Computed values

[HSE06 ΔSCF on r2SCAN+rVV10 geometries] hydroxylated monoclinic HfO2(-111), with 2.3 terminal OH and 2.3 bridging OH per nm², surface Hf atom (bonded to 6 O, and to O of the adsorbate; 1.8 Å below the adsorbate-free surface's top heavy atom) beside intact adsorbed MoO2Cl2, coverage 0.76 per nm² (remark: its lab check passed, but had no case like this; less sure for a transition metal in a compound): Hf 4f7/2 chemical shift referenced to the substrate's own Hf 4f7/2 line = 0.09 eV
[transition-state theory on optB88-vdW//r2SCAN+rVV10] pristine W(110), reaction C6H9* + H2 → hexyne + H* at a full inhibitor layer of 3-hexyne (bound by hexyne → C6H9* + ½ H2; 3.4 per nm²), at a gas pressure of 10 Pa, in a 1.48 nm² simulation cell (remark: r2SCAN+rVV10 missed its lab check on layers' densities and losses; a barrierless path may exist; a higher saddle may lie on the way; the loss may only thin the layer; the saddle may be that of another motion): log10 of the net rate per site in s⁻¹ at 150 °C, ignoring competing reactions = -24.6, log10 of the net rate per site in s⁻¹ at 250 °C, ignoring competing reactions = -16.5, log10 of the net rate per site in s⁻¹ at 350 °C, ignoring competing reactions = -12.3, log10 of the net rate per site in s⁻¹ at 450 °C, ignoring competing reactions = -9.3